DFT results

rev-vdW-DF2 run on Pt-Pd-Al compound PtPd2Al [P4/mmm, #123], on the lattice of PtPd2In finished: N(E) within ~0.2 eV of EF = 0.865 states/eV per atom, average electron speed at the Fermi level = 3.366 10⁵ m/s
PET-OMat-S (machine-learned potential) run on Sc-Ni-Ag compound Sc2NiAg [P4/mmm, #123] finished: compression modulus = 88 GPa